| crystal | case | theory | remark | result |
|---|---|---|---|---|
| reaction in water in which H2O2, acting with HF, oxidizes the Ge–Si bond of GeH(OH)2-SiH3 (a molecular model of SiGe) | 3 additional explicit waters, 1 M preassociated etchant, alternative (not the lowest) path, multistep oxidation | PBE0-D3(BJ)/SMD//B3LYP-D4 | this method missed its lab check; ωB97M-V's barriers for Ge and SiGe are far above those from measured etch rates | ΔG‡(25 °C, largest rise from reactants or any earlier minimum) 80.6 kJ/mol |
| aqueous-phase Ge–Ge cleavage reaction of GeH2(GeH3)-GeH3 (a cluster model for Ge) with HF | explicit solvation by 4 extra waters, 1 molar etchant, direct channel, not via an adduct | PBE0-D3(BJ)/SMD//B3LYP-D4 | this method missed its lab check; a structure keeps a stray imaginary mode; ωB97M-V's barriers for Ge and SiGe are far above those from measured etch rates | ΔG‡(25 °C, largest rise from reactants or any earlier minimum) 158.8 kJ/mol; log10 of the per-bond transition state theory rate in s⁻¹ at 25 °C in 1 M etchant -15.0 |
| the aqueous cleavage of the Si-O bond of Si(NH2)(OH)2-OSiH3 (a cluster model of silicon oxynitride) by H2PO4⁻ | 3 further explicit waters, etchant at 1 mol/L, associative path | PBE0-D3(BJ)/SMD//B3LYP-D4 | this method missed its lab check; probably overstates the barrier, as another protonated group would leave first | ΔG‡(25 °C, largest rise from reactants or any earlier minimum) 72.4 kJ/mol; log10 of the per-bond transition state theory rate in s⁻¹ at 25 °C in 1 M etchant 0.1 |
| Si–C bond cleavage in the SiC or SiCO cluster model SiF3-CH2SiH3 by H3PO4 in aqueous solution | with 3 extra explicit water molecules and 1 M etchant, via an associative route | ωB97M-V/C-PCM//B3LYP-D4 | this method missed its lab check | ΔG‡(25 °C, largest rise from reactants or any earlier minimum) 150.7 kJ/mol; log10 of the per-bond transition state theory rate in s⁻¹ at 25 °C in 1 M etchant -13.6 |
| aqueous oxidation of the Si-As bond of SiH2(OH)-AsH2 (a cluster model of arsenic-doped silicon) by H2O2 with HF | 3 additional explicit waters, 1 M preassociated etchant, alternative (not the lowest) path, multistep oxidation | ωB97M-V/C-PCM//B3LYP-D4 | this method missed its lab check | ΔG‡(25 °C, largest rise from reactants or any earlier minimum) 83.4 kJ/mol |
| aqueous Si-Si bond cleavage of Si(OH)F-Si by OH⁻ plus N(CH3)4⁺, ten-atom silicon cage capped with H, edge site, as on the (100) face (cluster model) | explicit solvation by 3 extra waters, 1 molar etchant in preassociated form, associative channel | r²SCAN-D4/SMD//B3LYP-D4 | this method missed its lab check | ΔG‡(25 °C, largest rise from reactants or any earlier minimum) 52.7 kJ/mol; decadic logarithm of the Eyring–Polanyi rate per bond in s⁻¹ at 25 °C with the pre-formed etchant complex at 1 mol dm⁻³ 3.6 |
| the aqueous cleavage of the Si-Si bond of SiHF-Si on an edge of a ten-atom cage cut from silicon and capped with H, as on a (100) face (a cluster model of silicon) by HF2⁻ with NH4⁺ | 3 further explicit waters, etchant at 1 mol/L, its parts already together, associative path | ωB97M-V/C-PCM//B3LYP-D4 | this method missed its lab check | ΔG‡(25 °C, largest rise from reactants or any earlier minimum) 65.8 kJ/mol; decadic logarithm of the Eyring–Polanyi rate per bond in s⁻¹ at 25 °C with the pre-formed etchant complex at 1 mol dm⁻³ 1.3 |
| the aqueous cleavage of the In-O bond of InF2(H2O)-OIn(OH)2(H2O) (a cluster model of In2O3) by acid hydrolysis with H3O⁺ | 3 further explicit waters, etchant at 1 mol/L, hydrolysis | LC-ωPBE-D3(BJ)/SMD//B3LYP-D4 | this method missed its lab check; the metal has fewer neighbors than in many solids, so may react far more easily than its film; the metal may hold too few waters; ωB97M-V's barriers on metals are below measured ones; forms with a further bridge, which can be much lower, were left out | ΔG‡(25 °C, largest rise from reactants or any earlier minimum) 46.4 kJ/mol; log10 of the per-bond transition state theory rate in s⁻¹ at 25 °C in 1 M etchant 4.7 |
| H3PO4-mediated Si–O bond hydrolysis in Si(OSiH3)(OH)2–OH (SiO2 cluster model) in water | 3 added explicit waters, c(etchant) = 1 mol/L, associative path instead of the lowest path located | PBE0-D3(BJ)/SMD//B3LYP-D4 | this method missed its lab check; the vibrations don't confirm a saddle | ΔG‡(25 °C, largest rise from reactants or any earlier minimum) 77.5 kJ/mol |
| H2O2-induced Si–Ge bond oxidation with F⁻ participation in aqueous medium for a cluster mimicking SiGe (Si(GeH3)3-GeH3) | stepwise oxidation by 1 molar preassociated etchant with 3 added explicit waters | r²SCAN-D4/SMD//B3LYP-D4 | this method missed its lab check; ωB97M-V's barriers for Ge and SiGe are far above those from measured etch rates | ΔG‡(25 °C, largest rise from reactants or any earlier minimum) 78.9 kJ/mol; decadic logarithm of the Eyring–Polanyi rate per bond in s⁻¹ at 25 °C with the pre-formed etchant complex at 1 mol dm⁻³ -1.0 |
| the aqueous cleavage of the Si-Si bond of Si(OH)F-Si on an edge of a ten-atom cage cut from silicon and capped with H, as on a (100) face (a cluster model of silicon) by acid hydrolysis with H3O⁺ | 3 further explicit waters, etchant at 1 mol/L, an alternative to the lowest path found, direct path with no adduct | LC-ωPBE-D3(BJ)/SMD//B3LYP-D4 | this method missed its lab check; probably too high, as the hydronium must stay beside the bond | ΔG‡(25 °C, largest rise from reactants or any earlier minimum) 145.5 kJ/mol |
| the aqueous cleavage of the Ge-Si bond of Ge(SiH3)(OH)2-SiH3 (a cluster model of SiGe) by water | 6 further explicit waters, in pure water, an alternative to the lowest path found, associative path | ωB97M-V/SMD//B3LYP-D4 | this method missed its lab check; the vibrations don't confirm a saddle; ωB97M-V's barriers for Ge and SiGe are far above those from measured etch rates | ΔG‡(25 °C, largest rise from reactants or any earlier minimum) 151.9 kJ/mol |
| aqueous cleavage of the Si-As bond of SiF3-AsH2 (a cluster model of arsenic-doped silicon) by HF | 3 added explicit waters, c(etchant) = 1 mol/L, associative path instead of the lowest path located | r²SCAN-D4/SMD//B3LYP-D4 | this method missed its lab check; a structure keeps a stray imaginary mode | ΔG‡(25 °C, largest rise from reactants or any earlier minimum) 35.8 kJ/mol |
| solution-phase oxidation by HO2⁻ of the In–As linkage in In(OH)2(H2O)–AsH2 (a cluster mimicking InAs, with water as solvent) | 3 further explicit waters, etchant at 1 mol/L, a second alternative to the lowest path found, multistep oxidation | ωB97M-V/C-PCM//B3LYP-D4 | this method missed its lab check; probably too high, as this functional overestimates saddles with a long O-O bond; the metal has fewer neighbors than in many solids, so may react far more easily than its film; the metal may hold too few waters; ωB97M-V's barriers on metals are below measured ones | ΔG‡(25 °C, largest rise from reactants or any earlier minimum) 123.8 kJ/mol |
| hydrolysis of the Si-H bond of SiH2(GeH3)-H (a cluster model of SiGe) by water assisted by NH3 in aqueous solution | with 3 extra explicit water molecules and 1 M etchant, via an associative route | PBE0-D3(BJ)/SMD//B3LYP-D4 | this method missed its lab check | ΔG‡(25 °C, largest rise from reactants or any earlier minimum) 85.0 kJ/mol; log10 of the per-bond transition state theory rate in s⁻¹ at 25 °C in 1 M etchant -2.1 |
| aqueous cleavage of the Si-C bond of SiF3-CH=CH2 (a cluster model of a low-k film, as made or after a plasma) by F⁻ | with 3 extra explicit water molecules and 1 M etchant, via an associative route | r²SCAN-D4/SMD//B3LYP-D4 | this method missed its lab check | ΔG‡(25 °C, largest rise from reactants or any earlier minimum) 93.5 kJ/mol; log10 of the per-bond transition state theory rate in s⁻¹ at 25 °C in 1 M etchant -3.6 |
| the aqueous cleavage of the Si-O bond of Si(C6H5)(OH)2-OSiH3 (a cluster model of a low-k film or a silane's monolayer) by acid hydrolysis with H3O⁺ | 3 further explicit waters, etchant at 1 mol/L, associative path | ωB97M-V/SMD//B3LYP-D4 | this method missed its lab check; probably too high, as the hydronium must stay beside the bond | ΔG‡(25 °C, largest rise from reactants or any earlier minimum) 79.7 kJ/mol; log10 of the per-bond transition state theory rate in s⁻¹ at 25 °C in 1 M etchant -1.2; decimal logarithm of the second-order Eyring rate coefficient per bond in dm³ mol⁻¹ s⁻¹ at 25 °C and infinite dilution -1.2 |
| OH⁻ attack on a Si(OH)F2-OSiH3 cluster representing SiO2 with Si–O bond rupture in aqueous medium | with 4 extra explicit water molecules and 1 M etchant, via an associative route | PBE0-D3(BJ)/SMD//B3LYP-D4 | this method missed its lab check | ΔG‡(25 °C, largest rise from reactants or any earlier minimum) 56.5 kJ/mol; log10 of the per-bond transition state theory rate in s⁻¹ at 25 °C in 1 M etchant 2.9 |
| aqueous Zr-O scission with H2O2 as the etching species (no O-O cleavage, ZrF3-OZr(OH)3 cluster for ZrO2) | pathway other than the lowest located, new ligand first coordinates at the metal center, 3 additional waters treated explicitly, 1 molar etchant | LC-ωPBE-D3(BJ)/SMD//B3LYP-D4 | this method missed its lab check; the metal has fewer neighbors than in many solids, so may react far more easily than its film; the metal may hold too few waters; ωB97M-V's barriers on metals are below measured ones; forms with a further bridge, which can be much lower, were left out | ΔG‡(25 °C, largest rise from reactants or any earlier minimum) 57.3 kJ/mol |
| reaction of H3PO4 with SiF3–NHCH3 (model compound for SiCN) that cleaves the Si–N linkage in aqueous solution | 3 added explicit waters, c(etchant) = 1 mol/L, associative path instead of the lowest path located | PBE0-D3(BJ)/SMD//B3LYP-D4 | this method missed its lab check; rough, as a constrained structure stands in for a saddle; ωB97M-V's Si-N barriers are far below those from measured etch rates | ΔG‡(25 °C, largest rise from reactants or any earlier minimum) 72.2 kJ/mol |
| aqueous reaction SiF2NH(SiH2NH)3 (ring cluster model of silicon nitride) + H3O⁺ with acid hydrolysis of the Si–N bond at SiF2-NH | 3 added explicit waters, c(etchant) = 1 mol/L, associative path instead of the lowest path located | ωB97M-V/SMD//B3LYP-D4 | this method missed its lab check; a structure keeps a stray imaginary mode; ωB97M-V's Si-N barriers are far below those from measured etch rates | ΔG‡(25 °C, largest rise from reactants or any earlier minimum) 53.8 kJ/mol |
| hydrolysis of the Cd–Se bond in the CdSe cluster model Cd(OH)(H2O)2-SeH by H2O in aqueous solution | 3 extra explicit H2O, pure water, hydrolysis reaction | PBE0-D3(BJ)/SMD//B3LYP-D4 | this method missed its lab check; the metal has fewer neighbors than in many solids, so may react far more easily than its film; the metal may hold too few waters; ωB97M-V's barriers on metals are below measured ones | ΔG‡(25 °C, largest rise from reactants or any earlier minimum) 63.6 kJ/mol; lg(k/s⁻¹) per bond from Eyring theory in pure H2O at 25 °C 1.6 |
| Zr-O bond scission in Zr(OSiH3)2(OH)-OSiH3 (Zr silicate cluster model) by aqueous HF in the presence of H3O⁺ | alternative to the lowest reaction path found, bond from metal to entering group formed first, 3 extra explicit waters, c(etchant) = 1 mol/L, etchant fragments already together | LC-ωPBE-D3(BJ)/SMD//B3LYP-D4 | this method missed its lab check; the metal has fewer neighbors than in many solids, so may react far more easily than its film; the metal may hold too few waters; ωB97M-V's barriers on metals are below measured ones; forms with a further bridge, which can be much lower, were left out | ΔG‡(25 °C, largest rise from reactants or any earlier minimum) 34.4 kJ/mol |
| the aqueous cleavage of the Hf-N bond of HfF3-NHHf(OH)3 (a cluster model of the oxidised surface of a nitride of Hf) by HCl | 3 further explicit waters, etchant at 1 mol/L, its parts already together, a path on which the metal first binds the new group | r²SCAN-D4/SMD//B3LYP-D4 | this method missed its lab check; the metal has fewer neighbors than in many solids, so may react far more easily than its film; the metal may hold too few waters; ωB97M-V's barriers on metals are below measured ones; forms with a further bridge, which can be much lower, were left out | ΔG‡(25 °C, largest rise from reactants or any earlier minimum) 61.9 kJ/mol; decadic logarithm of the Eyring–Polanyi rate per bond in s⁻¹ at 25 °C with the pre-formed etchant complex at 1 mol dm⁻³ 2.0 |
| the aqueous cleavage of the Si-C bond of Si(OH)3-CH2Si(OH)3 (a cluster model of SiC or SiCO) by acid hydrolysis with H3O⁺ | 3 further explicit waters, etchant at 1 mol/L, dissociative path | ωB97M-V/C-PCM//B3LYP-D4 | this method missed its lab check; probably too high, as the hydronium must stay beside the bond | ΔG‡(25 °C, largest rise from reactants or any earlier minimum) 166.7 kJ/mol; log10 of the per-bond transition state theory rate in s⁻¹ at 25 °C in 1 M etchant -16.4 |
| Si-O bond-breaking reaction of the SiON model cluster Si(OH)3-OSi(NH2)3 by acid hydrolysis with H3O⁺ as the aqueous etchant | with 3 extra explicit water molecules and 1 M etchant, via an associative route | r²SCAN-D4/SMD//B3LYP-D4 | this method missed its lab check | ΔG‡(25 °C, largest rise from reactants or any earlier minimum) 96.7 kJ/mol; log10 of the per-bond transition state theory rate in s⁻¹ at 25 °C in 1 M etchant -4.1 |
| the aqueous cleavage of the Hf-O bond of Hf(OH)3-OHf(OH)3 (a cluster model of HfO2) by HF2⁻ | 6 further explicit waters, etchant at 1 mol/L, a path on which the metal first binds the new group | PBE0-D3(BJ)/SMD//B3LYP-D4 | this method missed its lab check; the metal has fewer neighbors than in many solids, so may react far more easily than its film; the metal may hold too few waters; ωB97M-V's barriers on metals are below measured ones; forms with a further bridge, which can be much lower, were left out | ΔG‡(25 °C, largest rise from reactants or any earlier minimum) 58.6 kJ/mol; log10 of the per-bond transition state theory rate in s⁻¹ at 25 °C in 1 M etchant 2.5 |
| the aqueous cleavage of the Si-N bond of Si(NH2)3-NH2 (a cluster model of silicon nitride) by HF | no further explicit waters, etchant at 1 mol/L, an alternative to the lowest path found, associative path | ωB97M-V/C-PCM//B3LYP-D4 | this method missed its lab check; ωB97M-V's Si-N barriers are far below those from measured etch rates | ΔG‡(25 °C, largest rise from reactants or any earlier minimum) 35.2 kJ/mol |
| the aqueous cleavage of the Hf-N bond of Hf(OH)3-NHHf(OH)3 (a cluster model of the oxidised surface of a nitride of Hf) by H3PO4 | 3 further explicit waters, etchant at 1 mol/L, an alternative to the lowest path found, a path on which the metal first binds the new group | PBE0-D3(BJ)/SMD//B3LYP-D4 | this method missed its lab check; the metal has fewer neighbors than in many solids, so may react far more easily than its film; the metal may hold too few waters; ωB97M-V's barriers on metals are below measured ones; forms with a further bridge, which can be much lower, were left out | ΔG‡(25 °C, largest rise from reactants or any earlier minimum) 77.0 kJ/mol |
| the aqueous cleavage of the Si-H bond of Si(SiH3)3-H (a cluster model of silicon) by HF2⁻ | 6 further explicit waters, etchant at 1 mol/L, associative path | ωB97M-V/SMD//B3LYP-D4 | this method missed its lab check | ΔG‡(25 °C, largest rise from reactants or any earlier minimum) 104.4 kJ/mol; log10 of the per-bond transition state theory rate in s⁻¹ at 25 °C in 1 M etchant -5.5; decimal logarithm of the second-order Eyring rate coefficient per bond in dm³ mol⁻¹ s⁻¹ at 25 °C and infinite dilution -5.5 |
| W–O bond scission in WO2(OH)-OWO2OH, a molecular model of WO3, via acidic hydrolysis with H3O⁺ in water | with 3 extra water molecules treated explicitly, 1 mol L⁻¹ etchant, via hydrolysis | r²SCAN-D4/SMD//B3LYP-D4 | this method missed its lab check; the metal has fewer neighbors than in many solids, so may react far more easily than its film; the metal may hold too few waters; ωB97M-V's barriers on metals are below measured ones; forms with a further bridge, which can be much lower, were left out | ΔG‡(25 °C, largest rise from reactants or any earlier minimum) 45.6 kJ/mol; log10 of the per-bond transition state theory rate in s⁻¹ at 25 °C in 1 M etchant 4.8 |
| F⁻-assisted H2O2 oxidation of the Si–H bond in Si(OH)3-H in water | stepwise oxidation by 1 molar preassociated etchant with 3 added explicit waters | r²SCAN-D4/SMD//B3LYP-D4 | this method missed its lab check | ΔG‡(25 °C, largest rise from reactants or any earlier minimum) 68.1 kJ/mol; decadic logarithm of the Eyring–Polanyi rate per bond in s⁻¹ at 25 °C with the pre-formed etchant complex at 1 mol dm⁻³ 0.9 |